Simulation summary

[LAK on r2SCAN geometries] rhombohedral InGaZnO4 (R3m) with Pb substituting for 25% of the In (3.1×10²¹ dopants per cm³), Ga and Zn ordered into separate layers, periodic impurities in the neutral charge state, lattice vectors from r2SCAN before doping, SOC off (remark: not checked against measurements; its carriers are neither clearly free nor bound): calculated mean energy of the majority-spin Pb s level in the gap above the valence band edge = 1.67 eV, calculated E_min − E_VBM of the majority-spin Pb s in-gap band = 0.81 eV, calculated E_top of the majority-spin Pb s gap level − E_VBM = 1.94 eV, occupation of the in-gap Pb s level in the majority-spin channel = 81 %, fraction of the majority-spin Pb s in-gap state localized on Pb = 36 %
[HSE06 ΔSCF on r2SCAN geometries] monoclinic HfO2 (space group P21/c), Al on Hf's site next to Sr on Hf's site, charge -3, atom: O with 1 Al at 1.80 Å, 1 Hf at 2.01 Å and 1 Sr at 2.37 Å, 1.8 Å from the defect (remark: such values missed their lab check): O 1s core-level shift relative to the same site in the perfect crystal = -1.53 eV, O 1s core-level binding energy shift relative to the average over O sites in the perfect crystal = -1.79 eV
[ωB97M-V/SMD//B3LYP-D4] Ge-Si bond oxidation by H2O2 + HF in water (SiGe, cluster model Ge(SiH3)3-SiH3), explicit solvation +3 H2O, 1 M etchant, components pre-bound, alternative to the lowest path located, one-step oxidation (remark: this method missed its lab check; ωB97M-V's barriers for Ge and SiGe are far above those from measured etch rates): activation free energy at 25 °C (largest rise from the reactants or any earlier minimum) = 124.3 kJ/mol
[harmonic transition-state theory on optB88-vdW//rev-vdW-DF2] dissociation of adsorbed CH3CHCH into adsorbed CH3CCH and H on Rh(100) (remark: the same calculation in rev-vdW-DF2 missed its lab check on barriers): base-10 logarithm of the forward reaction rate constant in s⁻¹ at 200 °C = 12.6, base-10 logarithm of the forward reaction rate constant in s⁻¹ at 300 °C = 12.7, base-10 logarithm of the forward reaction rate constant in s⁻¹ at 400 °C = 12.8, log10 of the site-normalized backward rate constant in s⁻¹ at unit coverages, 300 °C = 5.4
[transition-state theory on RPBE with PBEsol's prefactor] one Bi adatom at the triangular-microfaceted B step of the Hf(0001) surface (remark: the same calculation in r2SCAN+rVV10 missed its lab check on barriers; only a scale, as the barrier is under 3 kT): terrace hopping rate per path at 400 °C = 9.6e+10 s⁻¹
[r2SCAN on r2SCAN+rVV10 geometries] bare (111)-oriented aluminum surface, Co atom (in C11H10Co2O5; bonded to 4 C, and to 3 Al of the surface) of the adsorbed product of the step CCTBA → CO* + C11H10Co2O5* (CCTBA dissociates at its Co-C bond), at a coverage of 0.91/nm² (remark: the product may have lower forms): Q_Bader of Co (ground state) = 0.19 e, QTAIM charge of Co in the presence of the core hole, including the hole's charge = 0.20 e, number of electrons gained by the adsorbate on core-hole formation from Bader analysis, which overestimates the charge transfer = 0.74
[r2SCAN meta-GGA] Si (silicon) (space group Fd-3m), interstitial Ru at the perfect 60° dislocation, Burgers vector 1/2⟨110⟩, line along ⟨110⟩, glide plane (111), core structure: glide set, with a 5/7 ring and its core atoms paired along the line, one defect per 15.4 Å of line (remark: this method missed its lab check; the clean dislocation would itself be charged): dislocation binding energy of the defect with charge 0, positive if attractive = 0.94 eV
[r2SCAN+rVV10] shorted capacitor of tetragonal (P4mm) PbZr0.5Ti0.5O3 (001) between Ru(0001) electrodes, 11 cation planes thick, ending in PbO, ordered alloy, hcp Ru strained to fit the film, single domain, at the interface that the polarization points away from (remark: not checked against measurements; an interface reacted): areal density of contacts between oxygen in the film and ruthenium in the electrode = 14.7 per nm², smallest interatomic separation between film-side O and electrode-side Ru = 2.02 Å, average O–Ru contact length (O in the film, Ru in the electrode) = 2.13 Å, areal density of contacts between lead in the film and ruthenium in the electrode = 16.8 per nm², smallest interatomic separation between film-side Pb and electrode-side Ru = 2.81 Å, average Pb–Ru contact length (Pb in the film, Ru in the electrode) = 3.15 Å
[r2SCAN+rVV10] a single Co adatom at an A step (with a square microfacet) of Os(0001): E(step foot) − E(terrace) = -1.187 eV
[r2SCAN meta-GGA] low-density non-crystalline InGaZnO4 (mass density 4.75 g/cm³), Zn atom (bonded to 4 O; 2.57 Å from the defect) at interstitial H (charge -1; as a hydroxyl; nearest metals Zn at 2.6 Å, Zn at 2.7 Å, In at 3.0 Å, Ga at 3.5 Å and In at 3.8 Å) (remark: such values missed their lab check; a learned potential made the glass; the structure isn't a minimum in HSE06; metals trap two of the electrons, and in HSE06 such forms are almost never as stable as charge +1; includes a lasting rearrangement of the glass; the sign means little, as η is near 1): ⁶⁷Zn quadrupole coupling constant (C_Q) = 21.2 MHz, asymmetry ηQ of the quadrupole coupling tensor = 0.94
[transition-state theory on rev-vdW-DF2//r2SCAN+rVV10] (101) surface of α-cristobalite SiO2 with 4.9 Q³ silanols per nm², reaction O-SiCl3* + N2H4 → O-SiCl2(NHNH2)* + HCl (co-reactant's ligand exchange; following O-H* + SiCl4 → O-SiCl3* + HCl; the grafted Si is bonded to one O of the surface), A_cell = 1.63 nm² (remark: r2SCAN+rVV10 missed its lab check on barriers; a lower path may exist; the products lie above the transition state): common logarithm of the reaction rate in s⁻¹ per open site under 1 Torr of reactant gas at 300 °C = 4.3, common logarithm of the reaction rate in s⁻¹ per open site under 1 Torr of reactant gas at 400 °C = 3.8, decadic logarithm of the unimolecular rate constant (s⁻¹) for reaction of the adsorbed complex at 100 °C = 5.9, decadic logarithm of the unimolecular rate constant (s⁻¹) for reaction of the adsorbed complex at 200 °C = 7.2, decadic logarithm of the unimolecular rate constant (s⁻¹) for reaction of the adsorbed complex at 300 °C = 8.1, decadic logarithm of the unimolecular rate constant (s⁻¹) for reaction of the adsorbed complex at 400 °C = 8.7
[r2SCAN+rVV10] fluorinated m-ZrO2(-111) with 18.0 F/nm², reaction Zr(py)* + pyridine(g) → Zr(py)2* (py = pyridine) at a top Zr atom (originally bonded to 6 F; already out on the surface, 6.4 Å from its lattice site), reconstructed surface, 1.33 nm² cell (remark: not checked against measurements; crowded by its periodic images; includes a rearrangement of the surface; the surface has many rebuilt forms, and lower ones may exist; the surface is metastable, as it has a lower form): ΔE_uptake of the ligand = -1.82 eV